Computed values

We ran r2SCAN+rVV10 on the reaction [C2H3O2]* + Ru(chd)(CO)3 → [C2H3O2]Ru(chd)(CO)2* + CO (Ru(chd)(CO)3 = tricarbonyl(1,3-cyclohexadiene)ruthenium) at a full inhibitor layer of acetic acid (bound by AcOH → C2H3O2* + ½ H2; 7.6 per nm²) on clean (0001) facet of Ru (supercell area of 1.57 nm²) (remark: not checked against measurements) and found that its reaction energy (from the separated reactants to the adsorbed products) is 1.32 eV and its reaction energy (from the separated reactants to the separated products) is 1.47 eV.
We ran RPBE//rev-vdW-DF2 on CHCCH(ads) → CHCC(ads) + H(ads) on the Mo(111) surface (remark: not checked against measurements) and found that its reaction energy (each species adsorbed separately) is -0.21 eV.